Simulation summary

compound	system	theory	remark	result
H3PO4-induced Si–Si bond breaking in the water-solvated silicon model cluster SiH3-SiH3	adduct-free direct pathway, 1 M etchant, 3 added explicit waters	ωB97M-V/SMD//B3LYP-D4	this method missed its lab check; the change with temperature is unreliable	largest free energy barrier at 80 °C measured from the reactants or any preceding minimum 142.2 kJ/mol; log10(k_Eyring/s⁻¹) per bond at 80 °C with 1 mol/L etchant -8.2; largest free energy barrier at 160 °C measured from the reactants or any preceding minimum 156.4 kJ/mol; log10(k_Eyring/s⁻¹) per bond at 160 °C with 1 mol/L etchant -5.9
water-induced Si–O bond scission in aqueous Si(OSiH3)2(OH)-OSiH3 (a molecular model of SiO2)	associative reaction in pure water with 3 more waters included explicitly	ωB97M-V/SMD//B3LYP-D4	this method missed its lab check; the change with temperature is unreliable	largest free energy barrier at 80 °C measured from the reactants or any preceding minimum 93.4 kJ/mol; log10 k (Eyring, per bond, k in s⁻¹, 80 °C, pure water) -0.9; largest free energy barrier at 160 °C measured from the reactants or any preceding minimum 109.6 kJ/mol; log10 k (Eyring, per bond, k in s⁻¹, 160 °C, pure water) -0.3
aqueous-phase oxidation by the HO2⁻ anion of the Ge–H bond in SiGe modeled as a Ge(GeH3)2(SiH3)–H cluster	+3 explicit H2O, 1 M etchant, 1-step oxidation	ωB97M-V/SMD//B3LYP-D4	this method missed its lab check; the change with temperature is unreliable; B3LYP-D4 and ωB97M-V disagree, so the saddle may be misplaced; probably too high, as this functional overestimates saddles with a long O-O bond; ωB97M-V's barriers for Ge and SiGe are far above those from measured etch rates	largest free energy barrier at 80 °C measured from the reactants or any preceding minimum 135.2 kJ/mol; log10(k_Eyring/s⁻¹) per bond at 80 °C with 1 mol/L etchant -7.1
Si-O bond-breaking step in wet etching of Hf silicate by aqueous H3PO4 (cluster model Si(OH)3-OHf(OH)3)	with 3 extra explicit water molecules and 1 M etchant, via an associative route	ωB97M-V/SMD//B3LYP-D4	this method missed its lab check; the change with temperature is unreliable; the metal has fewer neighbors than in many solids, so may react far more easily than its film; the metal may hold too few waters; forms with a further bridge, which can be much lower, were left out	largest free energy barrier at 80 °C measured from the reactants or any preceding minimum 65.5 kJ/mol; log10(k_Eyring/s⁻¹) per bond at 80 °C with 1 mol/L etchant 3.2; largest free energy barrier at 160 °C measured from the reactants or any preceding minimum 67.9 kJ/mol; log10(k_Eyring/s⁻¹) per bond at 160 °C with 1 mol/L etchant 4.8
the aqueous cleavage of the Zr-O bond of Zr(OH)3-OZr(OH)3 (a cluster model of ZrO2) by HO2⁻ (keeping its O-O bond)	3 further explicit waters, etchant at 1 mol/L, a path on which the metal first binds the new group	ωB97M-V/SMD//B3LYP-D4	this method missed its lab check; the change with temperature is unreliable; the metal has fewer neighbors than in many solids, so may react far more easily than its film; the metal may hold too few waters; ωB97M-V's barriers on metals are below measured ones; forms with a further bridge, which can be much lower, were left out	largest free energy barrier at 80 °C measured from the reactants or any preceding minimum 52.4 kJ/mol; log10(k_Eyring/s⁻¹) per bond at 80 °C with 1 mol/L etchant 5.1
the aqueous cleavage of the Si-O bond of Si(NH2)2(OH)-OSiH3 (a cluster model of silicon oxynitride) by water (helped by H3PO4)	3 further explicit waters, etchant at 1 mol/L, associative path	ωB97M-V/SMD//B3LYP-D4	this method missed its lab check; the change with temperature is unreliable; probably overstates the barrier, as another protonated group would leave first	largest free energy barrier at 80 °C measured from the reactants or any preceding minimum 52.4 kJ/mol; log10(k_Eyring/s⁻¹) per bond at 80 °C with 1 mol/L etchant 5.1; largest free energy barrier at 160 °C measured from the reactants or any preceding minimum 54.6 kJ/mol; log10(k_Eyring/s⁻¹) per bond at 160 °C with 1 mol/L etchant 6.4
H3O⁺-promoted hydrolysis of the Si–O bond in the Sn silicate model cluster Si(OH)3-OSn(OH)3 in water	with 3 extra explicit water molecules and 1 M etchant, via an associative route	ωB97M-V/SMD//B3LYP-D4	this method missed its lab check; the change with temperature is unreliable; the metal has fewer neighbors than in many solids, so may react far more easily than its film; the metal may hold too few waters; forms with a further bridge, which can be much lower, were left out	largest free energy barrier at 80 °C measured from the reactants or any preceding minimum 65.8 kJ/mol; log10(k_Eyring/s⁻¹) per bond at 80 °C with 1 mol/L etchant 3.1; largest free energy barrier at 160 °C measured from the reactants or any preceding minimum 69.0 kJ/mol; log10(k_Eyring/s⁻¹) per bond at 160 °C with 1 mol/L etchant 4.6
the aqueous cleavage of the Ge-H bond of GeH(SiH3)F-H (a cluster model of SiGe) by water	3 further explicit waters, in pure water, associative path	ωB97M-V/SMD//B3LYP-D4	this method missed its lab check; the change with temperature is unreliable; ωB97M-V's barriers for Ge and SiGe are far above those from measured etch rates	largest free energy barrier at 80 °C measured from the reactants or any preceding minimum 146.6 kJ/mol; log10 k (Eyring, per bond, k in s⁻¹, 80 °C, pure water) -8.8; largest free energy barrier at 160 °C measured from the reactants or any preceding minimum 159.8 kJ/mol; log10 k (Eyring, per bond, k in s⁻¹, 160 °C, pure water) -6.3
the aqueous cleavage of the Si-O bond of Si(OSiH3)(OH)F-OSiH3 (a cluster model of SiO2) by acid hydrolysis with H3O⁺	3 further explicit waters, etchant at 1 mol/L, associative path	ωB97M-V/SMD//B3LYP-D4	this method missed its lab check; the change with temperature is unreliable; probably too high, as the hydronium must stay beside the bond	largest free energy barrier at 80 °C measured from the reactants or any preceding minimum 95.9 kJ/mol; log10(k_Eyring/s⁻¹) per bond at 80 °C with 1 mol/L etchant -1.3; largest free energy barrier at 160 °C measured from the reactants or any preceding minimum 114.3 kJ/mol; log10(k_Eyring/s⁻¹) per bond at 160 °C with 1 mol/L etchant -0.8
aqueous cleavage of the Si-O bond of Si(CH2SiH3)(OH)2-OSiH3 (a cluster model of a low-k film or a silane's monolayer) by water	associative reaction in pure water with 3 more waters included explicitly	ωB97M-V/SMD//B3LYP-D4	this method missed its lab check; the change with temperature is unreliable	largest free energy barrier at 80 °C measured from the reactants or any preceding minimum 113.1 kJ/mol; log10 k (Eyring, per bond, k in s⁻¹, 80 °C, pure water) -3.9; largest free energy barrier at 160 °C measured from the reactants or any preceding minimum 129.4 kJ/mol; log10 k (Eyring, per bond, k in s⁻¹, 160 °C, pure water) -2.6
water attack in the aqueous phase that breaks the Si–Si bond of Si(OH)2-Si on a (100)-type edge of a ten-atom silicon cage passivated with hydrogen	in neat water with 3 additional explicit waters, direct route without adduct formation	ωB97M-V/SMD//B3LYP-D4	this method missed its lab check; the change with temperature is unreliable	largest free energy barrier at 80 °C measured from the reactants or any preceding minimum 75.6 kJ/mol; log10 k (Eyring, per bond, k in s⁻¹, 80 °C, pure water) 1.7; largest free energy barrier at 160 °C measured from the reactants or any preceding minimum 89.7 kJ/mol; log10 k (Eyring, per bond, k in s⁻¹, 160 °C, pure water) 2.1
the aqueous cleavage of the B-N bond of B(OH)2-NHSiH3 (a cluster model of SiBN) by acid hydrolysis with H3O⁺	3 further explicit waters, etchant at 1 mol/L, associative path	ωB97M-V/SMD//B3LYP-D4	this method missed its lab check; the change with temperature is unreliable	largest free energy barrier at 80 °C measured from the reactants or any preceding minimum 58.4 kJ/mol; log10(k_Eyring/s⁻¹) per bond at 80 °C with 1 mol/L etchant 4.2; largest free energy barrier at 160 °C measured from the reactants or any preceding minimum 72.8 kJ/mol; log10(k_Eyring/s⁻¹) per bond at 160 °C with 1 mol/L etchant 4.2
OH⁻-mediated Si–N bond breaking in the Si(NH2)3-N(SiH3)2 cluster model of silicon nitride in water	with 3 extra explicit water molecules and 1 M etchant, via an associative route	ωB97M-V/SMD//B3LYP-D4	this method missed its lab check; the change with temperature is unreliable; ωB97M-V's Si-N barriers are far below those from measured etch rates	largest free energy barrier at 80 °C measured from the reactants or any preceding minimum 71.9 kJ/mol; log10(k_Eyring/s⁻¹) per bond at 80 °C with 1 mol/L etchant 2.2
Si-Si bond cleavage in Si(OH)F2-SiH3 (a cluster model of silicon) by F⁻ in aqueous solution	with 3 extra explicit water molecules and 1 M etchant, via an associative route	ωB97M-V/SMD//B3LYP-D4	this method missed its lab check; the change with temperature is unreliable	largest free energy barrier at 80 °C measured from the reactants or any preceding minimum 72.4 kJ/mol; log10(k_Eyring/s⁻¹) per bond at 80 °C with 1 mol/L etchant 2.2
the aqueous cleavage of the Si-O bond of Si(OH)3-OH by HF	1 further explicit water, etchant at 1 mol/L, associative path	ωB97M-V/SMD//B3LYP-D4	this method missed its lab check; the change with temperature is unreliable	largest free energy barrier at 80 °C measured from the reactants or any preceding minimum 87.0 kJ/mol; log10(k_Eyring/s⁻¹) per bond at 80 °C with 1 mol/L etchant 0.0
the aqueous cleavage of the Si-N bond of Si(NHSiH3)2(OH)-NHSiH3 (a cluster model of silicon nitride) by HF with acetic acid	3 further explicit waters, etchant at 1 mol/L, its parts already together, associative path	ωB97M-V/SMD//B3LYP-D4	this method missed its lab check; the change with temperature is unreliable; ωB97M-V's Si-N barriers are far below those from measured etch rates	largest free energy barrier at 80 °C measured from the reactants or any preceding minimum 43.3 kJ/mol; log10 k (Eyring, per bond, k in s⁻¹, 80 °C, 1 M preassociated etchant) 6.5
wet-chemical oxidation of the Ge–Ge bond in the germanium model GeHF2-GeH3 with aqueous H2O2 as the oxidant	3 additional explicit water molecules, 1 M etchant, stepwise oxidation	ωB97M-V/SMD//B3LYP-D4	this method missed its lab check; the change with temperature is unreliable; ωB97M-V's barriers for Ge and SiGe are far above those from measured etch rates	largest free energy barrier at 80 °C measured from the reactants or any preceding minimum 128.8 kJ/mol; log10(k_Eyring/s⁻¹) per bond at 80 °C with 1 mol/L etchant -6.2
cleavage of the Si–C bond in Si(OH)3-CH3, a molecular model of low-k organosilicate glass, by the F⁻ ion in water	with 3 extra explicit water molecules and 1 M etchant, via an associative route	ωB97M-V/SMD//B3LYP-D4	this method missed its lab check; the change with temperature is unreliable	largest free energy barrier at 80 °C measured from the reactants or any preceding minimum 169.1 kJ/mol; log10(k_Eyring/s⁻¹) per bond at 80 °C with 1 mol/L etchant -12.1
aqueous cleavage of the Ge-Si bond of GeH-Si at a corner of a ten-atom cage cut from silicon and capped with H, as on a (111) face, with Si elsewhere (a cluster model of SiGe) by OH⁻	adduct-free direct pathway, 1 M etchant, 3 added explicit waters	ωB97M-V/SMD//B3LYP-D4	this method missed its lab check; the change with temperature is unreliable; ωB97M-V's barriers for Ge and SiGe are far above those from measured etch rates	largest free energy barrier at 80 °C measured from the reactants or any preceding minimum 138.4 kJ/mol; log10(k_Eyring/s⁻¹) per bond at 80 °C with 1 mol/L etchant -7.6
water-induced Ge–Si bond scission in aqueous GeH(OH)2-SiH3 (a molecular model of SiGe)	in neat water with 3 additional explicit waters, direct route without adduct formation	ωB97M-V/SMD//B3LYP-D4	this method missed its lab check; the change with temperature is unreliable; ωB97M-V's barriers for Ge and SiGe are far above those from measured etch rates	largest free energy barrier at 80 °C measured from the reactants or any preceding minimum 174.8 kJ/mol; log10 k (Eyring, per bond, k in s⁻¹, 80 °C, pure water) -13.0; largest free energy barrier at 160 °C measured from the reactants or any preceding minimum 189.1 kJ/mol; log10 k (Eyring, per bond, k in s⁻¹, 160 °C, pure water) -9.8
the aqueous cleavage of the Si-O bond of Si(OH)2F-OSiH3 (a cluster model of SiO2) by HF2⁻ with NH4⁺	3 further explicit waters, etchant at 1 mol/L, its parts already together, associative path	ωB97M-V/SMD//B3LYP-D4	this method missed its lab check; the change with temperature is unreliable	largest free energy barrier at 80 °C measured from the reactants or any preceding minimum 52.5 kJ/mol; log10 k (Eyring, per bond, k in s⁻¹, 80 °C, 1 M preassociated etchant) 5.1
acid hydrolysis of the Si–O bond in the SiO2 cluster model Si(OH)3-OSi(OH)3 by aqueous H3O⁺	1 further explicit water, etchant at 1 mol/L, associative path	ωB97M-V/SMD//B3LYP-D4	this method missed its lab check; the change with temperature is unreliable; with so few waters the separated reactants lie too high, so the etchant seems too reactive	largest free energy barrier at 80 °C measured from the reactants or any preceding minimum 91.7 kJ/mol; log10(k_Eyring/s⁻¹) per bond at 80 °C with 1 mol/L etchant -0.7; largest free energy barrier at 160 °C measured from the reactants or any preceding minimum 104.3 kJ/mol; log10(k_Eyring/s⁻¹) per bond at 160 °C with 1 mol/L etchant 0.4
the aqueous cleavage of the Si-O bond of Si(OH)3-OSi(OH)3 (a cluster model of SiO2) by water	3 further explicit waters, in pure water, associative path	ωB97M-V/SMD//B3LYP-D4	this method missed its lab check; the change with temperature is unreliable	largest free energy barrier at 80 °C measured from the reactants or any preceding minimum 93.4 kJ/mol; log10 k (Eyring, per bond, k in s⁻¹, 80 °C, pure water) -0.9; largest free energy barrier at 160 °C measured from the reactants or any preceding minimum 110.1 kJ/mol; log10 k (Eyring, per bond, k in s⁻¹, 160 °C, pure water) -0.3
the aqueous cleavage of the Si-O bond of Si(OSiH3)(OH)2-OSiH3 (a cluster model of SiO2) by water (helped by H2SO4)	3 further explicit waters, etchant at 1 mol/L, its parts already together, associative path	ωB97M-V/SMD//B3LYP-D4	this method missed its lab check; the change with temperature is unreliable	largest free energy barrier at 80 °C measured from the reactants or any preceding minimum 84.4 kJ/mol; log10 k (Eyring, per bond, k in s⁻¹, 80 °C, 1 M preassociated etchant) 0.4; largest free energy barrier at 160 °C measured from the reactants or any preceding minimum 101.2 kJ/mol; log10 k (Eyring, per bond, k in s⁻¹, 160 °C, 1 M preassociated etchant) 0.7
aqueous cleavage of the Ga-O bond of Ga(OH)2(H2O)-OIn(OH)2(H2O) (a cluster model of an oxide of In, Ga, Zn or Sn, such as IGZO or ITO) by F⁻	microsolvated by 3 extra waters, 1 mol/L etchant, metal binds the entering ligand first	ωB97M-V/SMD//B3LYP-D4	this method missed its lab check; the change with temperature is unreliable; the metal has fewer neighbors than in many solids, so may react far more easily than its film; the metal may hold too few waters; ωB97M-V's barriers on metals are below measured ones; forms with a further bridge, which can be much lower, were left out	largest free energy barrier at 80 °C measured from the reactants or any preceding minimum 26.9 kJ/mol; log10(k_Eyring/s⁻¹) per bond at 80 °C with 1 mol/L etchant 8.9
Si–H bond scission in SiF3-H by F⁻(aq)	with 3 extra explicit water molecules and 1 M etchant, via an associative route	ωB97M-V/SMD//B3LYP-D4	this method missed its lab check; the change with temperature is unreliable	largest free energy barrier at 80 °C measured from the reactants or any preceding minimum 79.3 kJ/mol; log10(k_Eyring/s⁻¹) per bond at 80 °C with 1 mol/L etchant 1.1
aqueous silicon–silicon bond oxidation in the SiH(SiH3)F–SiH3 cluster model of Si with peracetic acid as the oxidizer	3 additional explicit water molecules, 1 M etchant, stepwise oxidation	ωB97M-V/SMD//B3LYP-D4	this method missed its lab check; the change with temperature is unreliable	largest free energy barrier at 80 °C measured from the reactants or any preceding minimum 87.0 kJ/mol; log10(k_Eyring/s⁻¹) per bond at 80 °C with 1 mol/L etchant 0.0
the aqueous cleavage of the Si-O bond of Si(OH)2-O in the ring Si(OH)2O(SiH2O) (a cluster model of strained SiO2) by OH⁻	3 further explicit waters, etchant at 1 mol/L, associative path	ωB97M-V/SMD//B3LYP-D4	this method missed its lab check; the change with temperature is unreliable	largest free energy barrier at 80 °C measured from the reactants or any preceding minimum 42.3 kJ/mol; log10(k_Eyring/s⁻¹) per bond at 80 °C with 1 mol/L etchant 6.6
Si-O bond-breaking step in wet etching of Al silicate by aqueous H3PO4 (cluster model Si(OH)3-OAl(OH)2(H2O))	with 3 extra explicit water molecules and 1 M etchant, via an associative route	ωB97M-V/SMD//B3LYP-D4	this method missed its lab check; the change with temperature is unreliable; the metal has fewer neighbors than in many solids, so may react far more easily than its film; the metal may hold too few waters; forms with a further bridge, which can be much lower, were left out	largest free energy barrier at 80 °C measured from the reactants or any preceding minimum 61.4 kJ/mol; log10(k_Eyring/s⁻¹) per bond at 80 °C with 1 mol/L etchant 3.8; largest free energy barrier at 160 °C measured from the reactants or any preceding minimum 81.1 kJ/mol; log10(k_Eyring/s⁻¹) per bond at 160 °C with 1 mol/L etchant 3.2
aqueous cleavage of the Ti-N bond of Ti(OOH)(OH)2-NHTi(OH)3 (a cluster model of titanium nitride in peroxide) by HO2⁻ (keeping its O-O bond)	microsolvated by 3 extra waters, 1 mol/L etchant, metal binds the entering ligand first	ωB97M-V/SMD//B3LYP-D4	this method missed its lab check; the change with temperature is unreliable; the metal has fewer neighbors than in many solids, so may react far more easily than its film; the metal may hold too few waters; ωB97M-V's barriers on metals are below measured ones; forms with a further bridge, which can be much lower, were left out	largest free energy barrier at 80 °C measured from the reactants or any preceding minimum 31.6 kJ/mol; log10(k_Eyring/s⁻¹) per bond at 80 °C with 1 mol/L etchant 8.2
aqueous cleavage of the B-O bond of B(OH)2-OSi(OH)3 (a cluster model of borosilicate glass) by OH⁻ with N(CH3)4⁺	explicit solvation by 3 extra waters, 1 molar etchant in preassociated form, associative channel	ωB97M-V/SMD//B3LYP-D4	this method missed its lab check; the change with temperature is unreliable	largest free energy barrier at 80 °C measured from the reactants or any preceding minimum 35.3 kJ/mol; log10 k (Eyring, per bond, k in s⁻¹, 80 °C, 1 M preassociated etchant) 7.7
aqueous cleavage of the Si-Cl bond of Si(OSiH3)(OH)2-Cl (a cluster model of SiO2 with leftover Cl) by acid hydrolysis with H3O⁺	with 3 extra explicit water molecules and 1 M etchant, via an associative route	ωB97M-V/SMD//B3LYP-D4	this method missed its lab check; the change with temperature is unreliable; probably too high, as the hydronium must stay beside the bond	largest free energy barrier at 80 °C measured from the reactants or any preceding minimum 73.3 kJ/mol; log10(k_Eyring/s⁻¹) per bond at 80 °C with 1 mol/L etchant 2.0; largest free energy barrier at 160 °C measured from the reactants or any preceding minimum 90.9 kJ/mol; log10(k_Eyring/s⁻¹) per bond at 160 °C with 1 mol/L etchant 2.0